Simulation summary

[harmonic transition-state theory on optB88-vdW//rev-vdW-DF2] the reaction SiH3I* → SiH3* + I* on Si-terminated MnP-type RhSi(011) (axes b < a < c) (remark: the same calculation in rev-vdW-DF2 missed its lab check on barriers; a pose with a barely broken bond is lower; no saddle was found on the path): log₁₀ of the forward rate constant kf (s⁻¹) at 200 °C = 12.4, log₁₀ of the forward rate constant kf (s⁻¹) at 300 °C = 12.8, log₁₀ of the forward rate constant kf (s⁻¹) at 400 °C = 13.1
[RPBE] Σ33(225) STGB with tilt axis [1-10] in face-centred cubic Al (remark: not checked against measurements; a lower structure may exist; the work of separation may be too high; may not be converged; the cut leaves faces that lie above the crystal's plain ones; may depend on the cell's size): separation work = 1.51 J/m^2
[ωB97M-V//ωB97X-D3(BJ)] reaction Sn(SiH3)2(g) + e⁻ → Sn(SiH3)(g) + SiH3⁻(g) (remark: not checked against measurements): thermochemical threshold at 0 K = 0.78 eV
[PBE0-D3(BJ)//ωB97X-D3(BJ)] gaseous ZrO, name: zirconium monoxide (remark: not checked against measurements; a ground state's spin is unsure; not a one-electron transition, so may not be a spectrum's first strong band): vertical ionisation energy (VIE) = 6.73 eV